Compound; Space group; Method; Magnitude of the valence-band spin splitting [meV]; VB spin-splitting coefficient α [eV Å]; Conduction-band spin splitting [meV]; Coefficient α of the linear-in-k spin splitting in the conduction band [eV Å]
PbYCuTe₃; Cmcm; r2SCAN + SOC; 0.00; 0.00; 0.00; 0.00
In₂WO₆; P2/c; r2SCAN + SOC; 0.00; 0.00; 0.00; 0.00
RbTlCeCl₆; P3̄1c; r2SCAN + SOC; 0.00; 0.00; 0.00; 0.00
Ba₅Bi₅O₁₃; C2; r2SCAN + SOC; 91; 0.82; 110; 1.0